DFT results

crystal  space group  method  remark  lowest direct band-to-band transition energy minus band gap in DD-r2SCANH [eV]
ZnBeTe2  P-4m2  DD-r²SCANH with spin-orbit coupling  -  0.34
TlIn2(BO3)3  C2/c  DD-r²SCANH with spin-orbit coupling  -  0.28
NbO(AsO4)  P2_1/c  DD-r²SCANH with spin-orbit coupling  -  0.00
ThPtSn  F-43m  DD-r²SCANH with spin-orbit coupling  -  0.09
CuAlSe2  Pmc2_1  DD-r²SCANH with spin-orbit coupling  -  0.00
Pb2AlTaO6  Fm-3m  DD-r²SCANH with spin-orbit coupling  -  0.00
spinel Lu2CdSe4  -  DD-r²SCANH with spin-orbit coupling  -  0.00
NaCuTe  I4_1md  DD-r²SCANH with spin-orbit coupling  -  0.09
PrCdPSe  P3m1  DD-r²SCANH  4f levels left out  0.67
CsBeVO4  F-43m  DD-r²SCANH with spin-orbit coupling  -  0.15
LiZnSnSbO6  R3  DD-r²SCANH with spin-orbit coupling  -  0.09
SmOBr  P4/nmm  DD-r²SCANH  4f levels left out  0.00
BaSr(O2)2  C2/m  DD-r²SCANH with spin-orbit coupling  -  0.00
LiAgRe2O8  I-4  DD-r²SCANH with spin-orbit coupling  -  0.04
Tl2WO4  P-3m1  DD-r²SCANH with spin-orbit coupling  -  0.22
Li2CaO2  P63/mmc  DD-r²SCANH  -  0.14
V2W3O14  R-3m  DD-r²SCANH with spin-orbit coupling  -  0.00
NaGaTe2  I-42d  DD-r²SCANH with spin-orbit coupling  -  0.00